Simulation summary

crystal & case & functional & remark & result \\
\hline
amorphous SiO2 with 4.1 OH per nm² & Mo(CO)6 adsorbed on a full inhibitor layer of trimethoxy(propyl)silane (bound by Si(nPr)(OMe)3 + H* → SiC5H13O2* + CH4O; 2.8 per nm²), less one molecule per cell,, 1.45 nm² cell, gas at 10 Pa & transition-state theory on HSE06-D3(BJ)//r2SCAN+rVV10 & not checked against measurements; one patch of a glass that a learned potential made; the slab has a lower form; with estimated vibrations & log10 of the equilibrium fractional coverage by the intact molecule at 250 °C, ignoring reactions -6.2 \\
Ru(0001) (clean surface) & HfCl4 adsorbed on a full inhibitor layer of hexanethiol (bound by HexSH → C6H13S* + ½ H2; 5.7 per nm²), 1.57 nm² surface unit cell, gas-phase pressure of 10 Pa & transition-state theory on r2SCAN+rVV10 & not checked against measurements; with estimated vibrations & log10 of the equilibrium fractional coverage by the intact molecule at 250 °C, ignoring reactions -10.7 \\
bare W(110) & (cyclopentadienyl)tris(dimethylamido)hafnium adsorbed on a full inhibitor layer of isopropanol (bound by iPrOH → C3H7O* + ½ H2; 4.0 per nm²), less one molecule per cell,, 1.48 nm² cell, gas at 10 Pa & transition-state theory on rev-vdW-DF2//r2SCAN+rVV10 & not checked against measurements; with estimated vibrations & log10 of the equilibrium fractional coverage by the intact molecule at 250 °C, ignoring reactions -10.1 \\
Mo(110) (clean surface) & HfCl4 adsorbed on a full inhibitor layer of pyridine (bound by pyridine → C5H4N* + ½ H2; 4.6 per nm²), less one molecule per cell,, 1.54 nm² surface unit cell, gas-phase pressure of 10 Pa & transition-state theory on rev-vdW-DF2//r2SCAN+rVV10 & not checked against measurements; the inhibitors move aside, over an unknown barrier; with estimated vibrations & log10 of the equilibrium fractional coverage by the intact molecule at 250 °C, ignoring reactions -2.5 \\
amorphous Si3N4 with 4.3 NH2 and 4.3 NH per nm² & methoxo(methyl)bis(methylcyclopentadienyl)hafnium adsorbed on a full inhibitor layer of butanal (bound by butanal → C4H8O*; 0.9 per nm²), 1.16 nm² cell, gas at 10 Pa & transition-state theory on optB88-vdW//r2SCAN+rVV10 & not checked against measurements; one patch of a glass that a learned potential made; the slab has a lower form; with estimated vibrations & log10 of the equilibrium fractional coverage by the intact molecule at 250 °C, ignoring reactions -2.3 \\
a-Al$_2$O$_3$ with an OH site density of 7.2 sites/nm² & MoOF4 adsorbed, 1.11 nm² surface unit cell, gas-phase pressure of 10 Pa & transition-state theory on optB88-vdW//r2SCAN+rVV10 & not checked against measurements; one patch of a glass that a learned potential made; the reference surface relaxed to a lower form; the slab has a lower form & log10 of the equilibrium fractional coverage by the intact molecule at 250 °C, ignoring reactions 0.0 \\
clean TiN(100) & MoOF4 adsorbed on a full inhibitor layer of acetic acid (bound by AcOH → C2H3O2* + ½ H2; 5.6 per nm²), less one molecule per cell,, 1.78 nm² surface unit cell, gas-phase pressure of 10 Pa & transition-state theory on optB88-vdW//r2SCAN+rVV10 & not checked against measurements; with estimated vibrations & log10 of the equilibrium fractional coverage by the intact molecule at 400 °C, ignoring reactions 0.0 \\
a-TiO$_2$ with an OH site density of 4.1 sites/nm² & tricarbonyl(1,3-cyclohexadiene)ruthenium adsorbed, 1.46 nm² surface unit cell, gas-phase pressure of 10 Pa & transition-state theory on HSE06-D3(BJ)//r2SCAN+rVV10 & not checked against measurements; one patch of a glass that a learned potential made & log10 of the equilibrium fractional coverage by the intact molecule at 250 °C, ignoring reactions -4.2 \\
Cu(111) (clean surface) & RuO4 adsorbed on a full inhibitor layer of 1-hexyne (bound by BuCCH → C6H9* + ½ H2; 6.1 per nm²), 1.48 nm² surface unit cell, gas-phase pressure of 10 Pa & transition-state theory on r2SCAN+rVV10 & not checked against measurements; each molecule is taken to wait as the bound ion; it binds more strongly between the inhibitors; the adsorbed precursor is ionized, so this holds only at about one per cell; with estimated vibrations & log10 of the equilibrium fractional coverage by the intact molecule at 250 °C, ignoring reactions -1.7 \\
a-Ta$_2$O$_5$ with an OH site density of 4.7 sites/nm² & tetrakis(dimethylamido)hafnium adsorbed on a full inhibitor layer of acetylacetone (enol) (bound by Hacac + OH* → C5H7O2* + H2O; 3.1 per nm²), 1.27 nm² surface unit cell, gas-phase pressure of 10 Pa & transition-state theory on r2SCAN+rVV10 & not checked against measurements; one patch of a glass that a learned potential made; the slab has a lower form; with estimated vibrations & log10 of the equilibrium fractional coverage by the intact molecule at 250 °C, ignoring reactions -7.9 \\
model native oxide of W: a-WO$_3$, 4.1 OH nm⁻² & bis(tert-butylimido)bis(dimethylamido)molybdenum adsorbed, 1.46 nm² surface unit cell, gas-phase pressure of 10 Pa & transition-state theory on r2SCAN+rVV10 & not checked against measurements; one patch of a glass that a learned potential made & log10 of the equilibrium fractional coverage by the intact molecule at 250 °C, ignoring reactions -4.3 \\
pristine C54-TiSi$_2$(001) & HfCl4 adsorbed on a full inhibitor layer of bis(dimethylamino)dimethylsilane (bound by SiMe2(NMe2)2 → SiC4H12N* + C2H6N*; 1.3 per nm²), less one molecule per cell,, 1.57 nm² surface unit cell, gas-phase pressure of 10 Pa & transition-state theory on r2SCAN+rVV10 & not checked against measurements; the slab has a lower form; with estimated vibrations & log10 of the equilibrium fractional coverage by the intact molecule at 250 °C, ignoring reactions 0.0 \\